Simulation summary

vapor-phase Si₂H₆ addition to OsO₄ producing OsO₂(SiH₃O)₂ was studied in ωB97M-V//ωB97X-D3(BJ) (remark: not checked against measurements), where its ΔH_rxn at 298 K equals -319.3 kJ/mol, its ΔG of reaction at 100 °C and 1 bar equals -268.7 kJ/mol, its ΔG of reaction at 200 °C and 1 bar equals -253.9 kJ/mol, its ΔG of reaction at 300 °C and 1 bar equals -239.1 kJ/mol and its ΔG of reaction at 400 °C and 1 bar equals -224.3 kJ/mol.
the gas-phase reaction SiHCl3 + NH3 → SiCl3(NH2) + H2 was studied in r2SCAN-D4//PBE0-D3(BJ), where its enthalpy of reaction at 298 K equals -62.3 kJ/mol.
Within PBE0-D3(BJ)//ωB97X-D3(BJ), the gas-phase abstraction NbBr5 + H → NbBr4 + HBr (remark: the same calculation in ωB97M-V missed its lab check on transition metals' reaction enthalpies) is found to have a ΔH_rxn at 298 K of -147.5 kJ/mol.
Within PBE0-D3(BJ)//ωB97X-D3(BJ), vapor-phase HI addition to RuO₄ producing RuO₃(OH)I (remark: not checked against measurements; a species has a lower, rearranged form) is found to have a ΔH_rxn at 298 K of 55.7 kJ/mol.
the gas-phase reaction Al(N(CH3)2)2(MeCp) → Al(cyclo[C(CH2)CHCHCHCH])(N(CH3)2) + HN(CH3)2 was studied in ωB97M(2)//PBE0-D3(BJ) (remark: not checked against measurements), where its enthalpy of reaction at 298 K equals 226.7 kJ/mol.
Within ωB97M-V//PBE0-D3(BJ), the gas-phase reaction ZnH(NHtBu) → Zn + tBuNH2 (remark: not checked against measurements) is found to have an enthalpy of reaction at 298 K of 1.5 kJ/mol, a G(products) − G(reactants) at 298 K and 1 bar of -30 kJ/mol, a G(products) − G(reactants) at 500 K and 1 bar of -53 kJ/mol and a G(products) − G(reactants) at 700 K and 1 bar of -75 kJ/mol.
Within optB88-vdW//PBE0-D3(BJ), the gas-phase reaction Al(CH3CH(CH2)CH3)2Cp → AlCp + CH3CH(CH3)CH2CH2CH(CH3)CH3 (remark: not checked against measurements) is found to have an enthalpy of reaction at 298 K of 26.2 kJ/mol.
Within ωB97M-V//PBE0-D3(BJ), the gas-phase reaction GeH4 → GeH2 + H2 (remark: not checked against measurements) is found to have an enthalpy of reaction at 298 K of 156.7 kJ/mol, a G(products) − G(reactants) at 298 K and 1 bar of 117 kJ/mol, a G(products) − G(reactants) at 500 K and 1 bar of 89 kJ/mol and a G(products) − G(reactants) at 700 K and 1 bar of 61 kJ/mol.
the gas-phase reaction MoO2Br2 + Si(NH2)4 → MoO2(NHSi(NH2)3)Br + HBr (second reactant: a molecular model of an amino group; surface modeled: silicon nitride) was studied in CCSD(T)//ωB97X-D3(BJ) (remark: not checked against measurements; the pair has a much lower bound form, so the molecule may stay on the site instead; the new group bends back onto the metal, which a surface may not allow), where its ΔH_rxn at 298 K equals 5.2 kJ/mol.
Within r2SCAN-D4//PBE0-D3(BJ), the gas-phase reaction CH3CH(CH3)NCHCHNC(CH2)CH3 → CH3CHNCHCHNC(CH2)CH3 + CH3 is found to have an enthalpy of reaction at 298 K of 245.0 kJ/mol.
Within rev-vdW-DF2//PBE0-D3(BJ), the gas-phase reaction OCHNCO → NCHO + CO (remark: not checked against measurements) is found to have an enthalpy of reaction at 298 K of 394.8 kJ/mol.
the vapor-phase conversion of MoOF₄ and AlH(CH₃)₂ into MoH(O)F₃ and Al(CH₃)₂F by exchange of ligands was studied in ωB97M-V//ωB97X-D3(BJ) (remark: not checked against measurements), where its ΔH_rxn at 298 K equals -88.2 kJ/mol, its ΔG of reaction at 100 °C and 1 bar equals -95.2 kJ/mol, its ΔG of reaction at 200 °C and 1 bar equals -97.1 kJ/mol, its ΔG of reaction at 300 °C and 1 bar equals -98.9 kJ/mol and its ΔG of reaction at 400 °C and 1 bar equals -100.8 kJ/mol.
the gas-phase oxidative addition Ir(C2H4)(acac) + H2O → IrH(C2H4)(acac)(OH) (acac: acetylacetonate) was studied in PW6B95-D3(BJ)//ωB97X-D3(BJ) (remark: the same calculation in ωB97M-V missed its lab check on transition metals' reaction enthalpies), where its ΔH_rxn at 298 K equals -105.8 kJ/mol.
the gas-phase reaction GeMe3(NiPr2) → GeHMe3 + iPrN=CMe2 was studied in CCSD(T)//PBE0-D3(BJ) (remark: not checked against measurements), where its enthalpy of reaction at 298 K equals 71.4 kJ/mol.
Within RPBE//PBE0-D3(BJ), the gas-phase reaction CH3CN → CH2CN + H is found to have an enthalpy of reaction at 298 K of 370.0 kJ/mol.
Within r2SCAN-D4//PBE0-D3(BJ), the gas-phase reaction ZrCl3(NHiPr) → ZrHCl3 + HN=CMe2 (remark: not checked against measurements) is found to have an enthalpy of reaction at 298 K of 218.5 kJ/mol.
Within CCSD(T)//PBE0-D3(BJ), the gas-phase reaction SbMe3 + HF → SbMe2F + CH4 (remark: not checked against measurements) is found to have an enthalpy of reaction at 298 K of -73.1 kJ/mol.
Within PBE0-D3(BJ), the gas-phase reaction La(NMe2)3 + H2O → La(NMe2)2(OH) + HNMe2 (remark: not checked against measurements) is found to have an enthalpy of reaction at 298 K of -66.1 kJ/mol and a molar reaction entropy Δ_rS_m at 298 K and 1 bar of 39 J/(mol K).
Within PW6B95-D3(BJ)//ωB97X-D3(BJ), the gas-phase ligand exchange SiF4 + BH3 → SiHF3 + BH2F (remark: not checked against measurements) is found to have a ΔH_rxn at 298 K of -11.3 kJ/mol.
the gas-phase reaction AlH(CH3)2 → AlH(CH3) + CH3 was studied in CCSD(T)//PBE0-D3(BJ) (remark: not checked against measurements), where its enthalpy of reaction at 298 K equals 343.6 kJ/mol.
Within r2SCAN-D4//PBE0-D3(BJ), the gas-phase reaction TiCl4 + SiH4 → TiHCl3 + SiH3Cl (remark: not checked against measurements) is found to have an enthalpy of reaction at 298 K of 102.6 kJ/mol.
the gas-phase insertion Al(CH3)2Cl + SiCl2 → Al(SiCl2CH3)(CH3)Cl was studied in PW6B95-D3(BJ)//ωB97X-D3(BJ), where its ΔH_rxn at 298 K equals -147.5 kJ/mol.
Within r2SCAN-D4//PBE0-D3(BJ), the gas-phase reaction Ti(NEt2)4 + H2S → Ti(NEt2)3(SH) + HNEt2 (remark: not checked against measurements) is found to have an enthalpy of reaction at 298 K of -53.2 kJ/mol.
the gas-phase reaction SiBr3CH3 → SiBr2CH3 + Br was studied in ωB97M(2)//PBE0-D3(BJ) (remark: not checked against measurements), where its enthalpy of reaction at 298 K equals 388.9 kJ/mol.